Task: estimate the detailed balance with unit sticking on r2SCAN+rVV10//rev-vdW-DF2 result for CH3OH(ads) on Mo5Si3(110) with Si termination (remark: the same calculation in rev-vdW-DF2 missed its lab check on binding energies).
Answer: lg(k_des/s⁻¹) at T = 200 °C 9.2, lg(k_des/s⁻¹) at T = 300 °C 10.4 and lg(k_des/s⁻¹) at T = 400 °C 11.3

Q: What does detailed balance with unit sticking on RPBE//rev-vdW-DF2 give for TaF3(ads) on Al3Ta(110) with Al termination (remark: the same calculation in rev-vdW-DF2 missed its lab check on binding energies)?
A: The lg(k_des/s⁻¹) at T = 200 °C is -7.2, the lg(k_des/s⁻¹) at T = 300 °C is -2.9 and the lg(k_des/s⁻¹) at T = 400 °C is 0.1.

Task: estimate the detailed balance with unit sticking on r2SCAN+rVV10//rev-vdW-DF2 result for Ru(CO)4(ads) on RuAl(100) with Al termination (remark: the same calculation in rev-vdW-DF2 missed its lab check on binding energies).
Answer: lg(k_des/s⁻¹) at T = 200 °C -15.3, lg(k_des/s⁻¹) at T = 300 °C -9.6 and lg(k_des/s⁻¹) at T = 400 °C -5.6

Task: estimate the detailed balance with unit sticking on r2SCAN+rVV10//rev-vdW-DF2 result for CH2CHCCH adsorbed on Ru(10-15) (remark: the same calculation in rev-vdW-DF2 missed its lab check on binding energies).
Answer: lg(k_des/s⁻¹) at T = 200 °C -29.9, lg(k_des/s⁻¹) at T = 300 °C -21.4 and lg(k_des/s⁻¹) at T = 400 °C -15.4